Calculated properties

r²SCAN on HSE06 geometries predicts that a Sn-vacancy complex (V_{C}–Sn_{C}) in diamond (C) (charge -1, spin 1/2, about C2h symmetry, nucleus: Sn with 6 C at 2.08 to 2.09 Å, part of the defect, 2.09 Å from the atom with the most spin) (remark: the isotropic part lacks core polarization) has an a_iso(¹¹⁹Sn) of 983 MHz and an anisotropic ¹¹⁹Sn hyperfine coupling constant b (A∥ = a + 2b) of -12.9 MHz. r²SCAN+rVV10 predicts that the removal of one surface atom as H2O(g) on initially bare α-Al2O3(1-102), after adsorbing 1.6 HF per nm² (1.22 nm² cell) (remark: not checked against measurements; an upper bound) has an energy required for removal at the least strongly held site found, any ligands being taken from the surface of 2.55 eV. r²SCAN+rVV10//rev-vdW-DF2 predicts that Ni(cyclo[C(CHCH3)CHCHCHCH]) adsorbed on Ni-terminated δ-Ni2Si(100) (axes b < a < c) precovered with 15.3 Si per nm² (1.05 nm² surface supercell) (remark: the same calculation in rev-vdW-DF2 missed its lab check on clean surfaces) has a ΔEf (vs. Ni(s), CH₄(g), H₂(g)) of 6.75 eV. r²SCAN+rVV10 gives zincblende ZnO with 4.17% Si and 4.17% charge-compensating vacancies on the cation sublattice (unstressed, disorder represented by a single Zn₄₄Si₂O₄₈ quasirandom cell) (remark: not checked against measurements) a total energy relative to the wurtzite structure of 19.3 meV per formula unit. HSE06 ΔSCF on r²SCAN+rVV10 geometries gives a Hf atom (bonded to 3 N and 2 C, and to 2 O of the surface) of intact adsorbed HfCp(NMe2)3 on hydroxylated monoclinic ZrO₂ (1̄11) facet with 4.5 μ-OH groups per nm² (adsorbed at an areal density of 0.75/nm²) (remark: not checked against measurements; partly dissociated, with a bond stretched by over 18%; at best metastable, as a reacted form is lower; a bond of the surface opens; less sure for a transition metal in a compound) a Hf 4f7/2 core-level shift relative to Hf bonded to 3 N and 5 C in gas-phase HfCp(NMe2)3 of 0.29 eV. LDA gives a (001) superlattice of rock-salt MgO and ZnO (2 and 1 cation planes in turn, stress-free, space group I4/mmm, pseudocubic axes a ≤ b) (remark: not checked against measurements) an a-axis lattice constant of 4.185 Å, a lattice parameter b of 4.185 Å, a cell parameter along the c axis of 4.175 Å and a Vf.u. of 18.28 Å³. HSE06 on r²SCAN geometries predicts that a Zn atom (with a share of the trapped electrons; neighbours O at 1.91, 1.96 and 2.48 Å; nearest metal Ga at 2.51 Å; 1.54 Å from the defect) at an O vacancy holding one H (charge -1; as H on metal; the missing O was bonded to 1 In, 1 Ga and 2 Zn; nearest metals Zn at 1.5 Å, Ga at 1.7 Å, Zn at 2.0 Å, In at 2.6 Å and Ga at 3.5 Å) in amorphous multicomponent oxide with In, Ga and Zn cations in a mole ratio of 1:3:6 (remark: such values missed their lab check; a learned potential made the glass; metals trap two of the electrons, and in HSE06 such forms are almost never as stable as charge +1) has a ⁶⁷Zn quadrupolar coupling constant C_Q of 39.1 MHz and an EFG asymmetry parameter η of 0.45. r²SCAN on HSE06 geometries predicts that F on O's site next to La on Hf's site in HfO2 (Pca21) (charge +1, spin 1/2, on the O site with 3 Hf at a mean 2.10 Å, about C1 symmetry, nucleus: O with 1 O at 2.07 Å, 2 Hf at 2.09 to 2.10 Å and 1 La at 2.31 Å, with the most spin) (remark: a lower, rearranged state exists; the electron may be partly the host's own; in a test radical the isotropic part was over 25% off the all-electron value) has an isotropic part of the ¹⁷O hyperfine tensor of -82.1 MHz and a ¹⁷O dipolar hyperfine coupling T (A∥ = a_iso + 2T) of -80.2 MHz.